First-principles data

When one impact of a neutral 25 eV Ar atom on fluorinated (-111)-oriented surface of monoclinic-phase HfO2 with fluorine at 18.3 atoms per square nanometre (incident at 55° from the normal, on a line that passes 1.85 Å from F 1.2 Å above the top and 0.91 Å from F 0.9 Å above the top, slab at 0 K) is calculated with r²SCAN molecular dynamics (remark: the total energy wasn't well conserved; one trajectory, not a mean), the E_kin of the remaining atoms at the final time step (280 fs) is 6.98 eV, the increase in potential energy at the end of the 280 fs run is 9.03 eV and the energy transferred to the surrounding solid, modelled by damping, over the full 280 fs trajectory is 6.45 eV.